DFT results

| Formula | Space group | System | Functional | Calculated bandgap energy [eV] |
|---|---|---|---|---|
| CdZn$_{2}$SeTe$_{2}$ | Cm | -2.4% biaxial strain in the (010) plane | DFT-r2SCAN | 1.4 |